FeB4/GaN(0001) interface by r2SCAN with HSE06 band edges (remark: this method failed its lab check) => Schottky barrier height for electrons 1.05 eV, Schottky barrier height for holes 2.10 eV
tetragonal NbAs(101)/orthorhombic CaNb2O4(010) by r2SCAN+rVV10 => shortest nearest-neighbour distance across the interface 2.87 Å, potential step due to the interface dipole 2.88 eV
β-(Al0.75In0.25)2O3/β-Al0.75In0.5Ga0.75O3 heterostructure on a (001) β-Ga2O3 substrate by a dielectric-dependent hybrid + SOC => conduction band offset Ec(β-Al0.75In0.5Ga0.75O3) − Ec(β-(Al0.75In0.25)2O3) -0.732 eV, calculated band gap of β-(Al0.75In0.25)2O3 6.107 eV, calculated band gap of β-Al0.75In0.5Ga0.75O3 4.990 eV
InAlSb (31.25% In)/MgSeTe (68.75% Te) heterostructure on a (110) Zn0.5625Cd0.4375Te substrate by HSE06 + SOC => valence band offset Ev(In0.3125Al0.6875Sb) − Ev(MgSe0.3125Te0.6875) 1.502 eV, calculated band gap of In0.3125Al0.6875Sb 1.338 eV, calculated band gap of MgSe0.3125Te0.6875 2.797 eV
ScPt/Si(111) interface by r2SCAN => interfacial energy 0.19 J m⁻²
tetragonal HgCdTe2(001) [zincblende (100)] on tetragonal ThOSe(001) by r2SCAN+rVV10 with HSE06 band edges => valence band offset Ev(HgCdTe2) − Ev(ThOSe) 1.28 eV, conduction band offset Ec(HgCdTe2) − Ec(ThOSe) 0.40 eV
cubic MgAu(111)/orthorhombic BaNb2O6(021) by r2SCAN+rVV10 => shortest nearest-neighbour distance across the interface 1.91 Å, potential step due to the interface dipole 0.59 eV
TiSi2(001) [Cmcm]/hexagonal CuAlO2(10-10) interface by r2SCAN+rVV10 with HSE06 band edges (remark: this method failed a lab check: a barrier's change between two metals on one substrate) => Schottky barrier height for electrons 0.98 eV, Schottky barrier height for holes 2.52 eV